{"formula": "interstitial O near the interface of amorphous Al2O3 on amorphous InGaZnO4", "case": "0.5 Å into the amorphous InGaZnO4 from interface 1, bonded to 1 O at charge +2, bonded to 2 Ga + 1 Zn at charge -2", "xc": "TASK", "remark": "one site in one model; a metastable level in HSE06; the glass itself may hold the carrier; includes a wider rearrangement of the stack; the defect moves or rebonds away from this site; not converged with the cell's size; the same calculation in HSE06 missed its lab check", "+1/-2 trap level above the valence band edge of amorphous InGaZnO4 [eV]": 0.35}